* Zr3O in P6322, Zn_Zr, 1 in 18: DFT-LDA average DOS within approximately ±0.4 eV of the Fermi level 0.721 states/eV per atom
* V5Cu in Cmmm: HSE (remark: doubtful: it includes the strain energy of another functional's geometry) enthalpy of formation 0.07 eV per atom
* Cu3AlTe4 in I-42m, neutral V_Cu (site 1 of 2), 32-atom cell, from the pure elements: DFT-LDA (remark: doubtful: it includes the strain energy of another functional's geometry) E_form 1.02 eV
* Ti4Cu2O in Fd-3m, Zr_Ti (6-fold site), 1 in 16: AM05 average DOS within approximately ±0.4 eV of the Fermi level 0.945 states/eV per atom, degree of spin polarisation around EF -0.23 %, net spin magnetisation per cell 0.208 Bohr magnetons, highest spin moment of any atom 0.016 Bohr magnetons